[PBEsol ΔSCF on r2SCAN geometries] a-HfO2/a-SiO2 between TiN(001) electrodes with 1.7 extra O atoms per nm², Ti atom (bonded to 6 N at 1.72 to 2.54 Å; bonded to the added N; 0.4 Å outside the electrode's outer plane against the amorphous SiO2) at N on O's site (2.1 Å into the amorphous SiO2 from the electrode's outer plane) in a stack (remark: atoms' shifts narrowly missed their lab check; one small model of the interface; the stack has a lower, rebuilt form): Fermi-level-referenced Ti 2p3/2 binding energy (calibrated with one measured line) = 455.66 eV, Ti 2p binding energy shift with respect to the average peak position within the electrode without the defect = 0.08 eV, initial-state component of the Ti 2p binding-energy shift, referenced to the average peak position inside the electrode in the defect-free structure = -0.63 eV, final-state contribution to the Ti 2p core-level shift relative to the mean line inside the electrode without the defect = 0.71 eV
[PBEsol ΔSCF on r2SCAN+rVV10 geometries] pristine anatase TiO2(101), surface Ti atom (bonded to 5 O, and to N of the adsorbate; 0.8 Å below the adsorbate-free surface's top heavy atom) beside intact adsorbed NF3, coverage 0.86 × 10¹⁴ cm⁻² (remark: its lab check passed, but had no case like this; its calibration, in a metal, may not carry over; at best metastable, as a reacted form is lower; less sure for a transition metal in a compound): Ti 2p3/2 BE (vs. E_vac of the adsorbate-free surface, one-point calibration to experiment) = 462.91 eV
[PBEsol ΔSCF on r2SCAN+rVV10 geometries] (111) surface of TiN with a full NH overlayer where the next nitrogen layer would lie, Ti atom (in I3Ti; bonded to 3 I, and to 3 N of the surface) of the adsorbed product of the step N-H* + TiI4 → N-TiI3* + HI, coverage 1.08 × 10¹⁴ cm⁻² (remark: its lab check passed, but had no case like this; an idealized termination; its calibration, in a metal, may not carry over; the product may have lower forms; less sure for a transition metal in a compound): Ti 2p3/2 core-level binding energy relative to E_F (calibrated against one experimental peak) = 455.30 eV
[r2SCAN ΔSCF on r2SCAN+rVV10 geometries] sphalerite-type ZnS(110) with one H2S for each top-layer Zn, one third of them dissociated into SH and H, Ti atom (in Cl3Ti; bonded to 3 Cl, and to S of the surface) of the adsorbed product of the step S-H* + TiCl4 → S-TiCl3* + HCl, coverage 0.82 × 10¹⁴ cm⁻² (remark: its lab check passed, but had no case like this; the surface is metastable, as it has a lower form; its calibration, in a metal, may not carry over; the product may have lower forms; less sure, as electrons probably drifted into a level that the hole pulls down; less sure for a transition metal in a compound): Ti 2p3/2 BE (vs. E_vac of the adsorbate-free surface, one-point calibration to experiment) = 461.75 eV
[r2SCAN ΔSCF on r2SCAN+rVV10 geometries] pristine W(110), Ti atom (in Br2Ti; bonded to 2 Br, and to 4 W of the surface) of reacted TiBr4 (split into Br2Ti (on W) and 2 × Br (on W)), coverage 0.88 × 10¹⁴ cm⁻² (remark: its lab check passed, but had no case like this; its calibration, in a metal, may not carry over; other products may be lower; less sure for a transition metal in a compound): Ti 2p3/2 core-level binding energy relative to E_F (calibrated against one experimental peak) = 454.17 eV
[HSE06 ΔSCF on r2SCAN+rVV10 geometries] clean (-111)-oriented monoclinic HfO2 surface, Ti atom (in I3Ti; bonded to 3 I, and to 2 O of the surface) of reacted TiI4 (split into I3Ti (on Hf and O) and I (on Hf)), coverage 0.76 × 10¹⁴ cm⁻² (remark: its lab check passed, but had no case like this; its calibration, in a metal, may not carry over; other products may be lower; less sure, as electrons probably drifted into a level that the hole pulls down; less sure for a transition metal in a compound): Ti 2p3/2 BE (vs. E_vac of the adsorbate-free surface, one-point calibration to experiment) = 462.41 eV
[r2SCAN ΔSCF] TiN(111)–orthorhombic Hf0.5Zr0.5O2–TiN(111) sandwich structure with its oxygen content raised by 5.6 atoms/nm², Ti atom (bonded to 4 N at 2.08 to 2.12 Å and 2 O at 2.17 to 2.41 Å; bonded to the added N; in the electrode's outer plane that the polarization points away from) at N on O's site (1.3 Å outside the electrode's outer plane that the polarization points away from) in a stack (remark: atoms' shifts narrowly missed their lab check; one small model of the interface; the oxide has a head-to-head domain wall): Fermi-level-referenced Ti 2p3/2 binding energy (calibrated with one measured line) = 455.03 eV, Ti 2p binding energy shift with respect to the average peak position within the electrode without the defect = -0.12 eV
[PBEsol ΔSCF on r2SCAN+rVV10 geometries] pristine Ir(111), Ti atom (bonded to 4 O, and to Ir of the surface) of intact adsorbed Ti(OMe)4, coverage 0.98 × 10¹⁴ cm⁻² (remark: its lab check passed, but had no case like this; its calibration, in a metal, may not carry over; less sure for a transition metal in a compound): Ti 2p3/2 core-level binding energy relative to E_F (calibrated against one experimental peak) = 455.35 eV
[r2SCAN ΔSCF on r2SCAN+rVV10 geometries] pristine C54 TiSi2(001), surface Ti atom (bonded to 8 Si, and to Cl and Mo of the adsorbate; level with the adsorbate-free surface's top heavy atom; one of 2 alike) beside intact adsorbed MoCl5, coverage 0.64 × 10¹⁴ cm⁻² (remark: its lab check passed, but had no case like this; the thin slab distorts; the surface is metastable, as it has a lower form; its calibration, in a metal, may not carry over; at best metastable, as a reacted form is lower): Ti 2p3/2 core-level binding energy relative to E_F (calibrated against one experimental peak) = 454.03 eV